Simulation summary

Hf₃TaTi₄Si₈ (Pm, no. 6)
functional: PW91
average DOS within approximately ±0.4 eV of the Fermi level: 0.387 states/eV per atom

WAs₂ (C2/m, no. 12)
functional: GGA-PBEsol
average DOS within approximately ±0.4 eV of the Fermi level: 0.422 states/eV per atom

SnGe₅Si₂ (P3m1, no. 156), substitutional Tl on the Sn site (Tl_Sn), 1 in every 4 substituted
functional: r²SCAN
average DOS within approximately ±0.4 eV of the Fermi level: 0.075 states/eV per atom

Si₃CGe₂ (I4̄m2, no. 119), substitutional Al on the Si site (Al_Si) (next to 4 Ge), 16.7% Al-doped
functional: WC
remark: doubtful
average DOS within approximately ±0.4 eV of the Fermi level: 0.209 states/eV per atom

Si₇C₆Ge (Cm, no. 8), substitutional Al on the Si site (Al_Si) (site 2 of 7), 14.3% Al-doped
functional: GGA-PBE
remark: doubtful
average DOS within approximately ±0.4 eV of the Fermi level: 0.106 states/eV per atom

CaSi₂ (C2/m, no. 12), substitutional Y on the Ca site (Y_Ca), 1 in every 12 substituted
functional: GGA-PBEsol
average DOS within approximately ±0.4 eV of the Fermi level: 0.309 states/eV per atom

WSiC₂ (P6₃mc, no. 186), substitutional Nb on the W site (Nb_W), 1 in every 8 substituted
functional: r²SCAN
average DOS within approximately ±0.4 eV of the Fermi level: 0.351 states/eV per atom

Ba4Pt2LiAuAs4 (Imm2)
functional: GGA-PBEsol
remark: doubtful
average DOS within approximately ±0.4 eV of the Fermi level: 0.375 states/eV per atom